compound; space group; system; method; remark; surface energy [J/m2]
Tm4Li3Te8(0001) surface; P-3m1; -; r2SCAN+rVV10; -; 0.38
Ag3RbTe2(111) surface; C2/m; -; r2SCAN+rVV10; -; 0.38
L12 PtFe3(100) surface; Pm-3m; -; r2SCAN; -; 2.33
Ca2TmCu6Ge6; Fmmm; (101) surface; r2SCAN; -; 1.09
W2N(0001) surface; P63/mmc; -; r2SCAN; -; 2.47
Ba4OF6(101) surface; P42/nmc; -; r2SCAN; -; 0.45
ZnN6(012) surface; P21/c; -; r2SCAN+rVV10; -; 0.27
Bi2AsTe(10-17) surface; R-3m; -; r2SCAN+rVV10; -; 0.36
InCdAg3(010) surface; P21/m; -; r2SCAN; -; 0.70
FeMnB(130) surface; Fmmm; -; r2SCAN; -; 2.47
ZrNbO4F; Cc; (100) surface; r2SCAN; may be polar; 1.47
MnCaO3(120) surface; Pnma; -; r2SCAN+U+rVV10; -; 1.76
La2Sc3Ga4; P21/c; (101) surface; r2SCAN+rVV10; -; 1.40
ordered Mg0.25Hg0.25Cd0.5Se(110) surface; I-42m; -; r2SCAN; -; 0.36
Zn8Hg7PbS16(13-4) surface; P1; -; r2SCAN; -; 0.27
stibnite-type BiSbSe3(301) surface; -; -; r2SCAN+D4; -; 0.27
ordered Mg0.5Cd0.4375Zn0.0625Te0.25Se0.75(210) surface; P1; -; r2SCAN; -; 0.40
Tl9SmTe6; I4/m; (211) surface; r2SCAN+rVV10; perhaps lowered by a distortion; 0.38
CeRh2As2; P4/nmm; (101) surface; r2SCAN; -; 1.01
ZnTiN2; Pna21; (120) surface; r2SCAN+rVV10; -; 1.97
Sc3Si5(11-21) surface; P-62m; -; PBEsol; -; 1.29
MgB(0001) surface; R-3m; -; r2SCAN; -; 0.94
ordered W0.25Mo0.75Se2(10-16) surface; P-6m2; -; r2SCAN+rVV10; may be polar; 1.19
Ru2SrBa3O9(11-1) surface; C2/c; -; r2SCAN+rVV10; may be polar; 1.14